| Crystal | System | Theory | Remark | Result |
|---|---|---|---|---|
| amorphous indium-zinc oxide (1:5 In:Zn) | O atom (neighbours Zn at 1.97 Å (which has 3 O), Zn at 1.97 Å (4 O), Zn at 1.98 Å (4 O), In at 2.13 Å (5 O); 3.66 Å from the defect) at an O vacancy holding one H (charge +1; as H on metal; the missing O was bonded to 1 In and 3 Zn; nearest metals Zn at 1.9 Å, Zn at 2.0 Å, In at 2.4 Å, Zn at 2.8 Å and Zn at 3.1 Å) | LAK on r2SCAN geometries | such values missed their lab check; a learned potential made the glass | quadrupole coupling C_Q of ¹⁷O -2.87 MHz; field-gradient asymmetry η 0.41 |
| amorphous InGaZnO4 of low density (5.24 g/cm³) | O atom (bonded to 1 In and 2 Ga; 2.55 Å from the defect) at an O vacancy holding one H (charge -1; as H on metal; the missing O was bonded to 2 Ga and 1 Zn; nearest metals Ga at 1.4 Å, Ga at 1.4 Å, Zn at 1.9 Å, Ga at 3.8 Å and In at 3.8 Å) | r2SCAN | such values missed their lab check; a learned potential made the glass; metals trap two of the electrons, and in HSE06 such forms are almost never as stable as charge +1 | quadrupole coupling C_Q of ¹⁷O 5.13 MHz; field-gradient asymmetry η 0.36 |
| amorphous indium-zinc oxide (1:3 In:Zn) | O atom (bonded to 3 In and 1 Zn; 3.79 Å from the defect) at interstitial H (charge +1; as a hydroxyl; nearest metals Zn at 2.3 Å, In at 2.7 Å, Zn at 2.7 Å, Zn at 2.8 Å and In at 2.8 Å) | LAK on r2SCAN geometries | such values missed their lab check; a learned potential made the glass | quadrupole coupling C_Q of ¹⁷O 4.00 MHz |
| non-crystalline In–Ga–Zn oxide with [In]:[Ga]:[Zn] = 1:1:2 | O atom (bonded to 2 In, 1 Ga and 1 Zn; to 2 In and 1 Ga without the defect; 3.85 Å from the defect) at interstitial H (charge +1; as a hydroxyl; nearest metals Zn at 2.3 Å, Ga at 2.4 Å, Ga at 2.7 Å, Zn at 2.9 Å and Zn at 3.1 Å) | HSE06 on r2SCAN geometries | such values missed their lab check; a learned potential made the glass; includes a lasting rearrangement of the glass | quadrupole coupling C_Q of ¹⁷O 2.56 MHz |
| amorphous In-Ga-Zn oxide (In:Ga:Zn = 4:1:1) | O atom (bonded to 3 In at 2.05 to 2.22 Å), defect-free, quenched sample 2 | r2SCAN with semicore states | such values missed their lab check; a learned potential made the glass | quadrupole coupling C_Q of ¹⁷O 5.63 MHz |
| non-crystalline In–Ga–Zn oxide with [In]:[Ga]:[Zn] = 1:2:1 | O atom (bonded to 2 Ga and 1 Zn; 3.06 Å from the defect) at an O vacancy (charge 0; the missing O was bonded to 1 In, 1 Ga and 1 Zn; nearest metals Ga at 1.6 Å, Zn at 1.8 Å, In at 2.0 Å, Zn at 3.4 Å and Ga at 3.5 Å) | r2SCAN | such values missed their lab check; a learned potential made the glass | quadrupole coupling C_Q of ¹⁷O 5.22 MHz; field-gradient asymmetry η 0.35 |
| amorphous In-Ga oxide (In:Ga = 3:1) | O atom (bonded to 3 In and 1 Ga at 1.90 to 2.33 Å), defect-free, quenched sample 3 | HSE06 on r2SCAN geometries | such values missed their lab check; a learned potential made the glass | quadrupole coupling C_Q of ¹⁷O -1.89 MHz |
| amorphous In-Ga-Zn oxide (In:Ga:Zn = 1:3:2) | O atom (bonded to 1 In, 1 Ga and 1 Zn; 3.56 Å from the defect) at interstitial H (charge +1; as a hydroxyl; nearest metals Zn at 2.2 Å, Zn at 2.4 Å, Ga at 2.4 Å, Zn at 2.5 Å and Zn at 2.5 Å) | r2SCAN | such values missed their lab check; a learned potential made the glass | quadrupole coupling C_Q of ¹⁷O 5.11 MHz; field-gradient asymmetry η 0.21 |